Simulation summary

[GGA-PBEsol] B6AlP5As2 (R3m): computed band-gap energy = 0.00 eV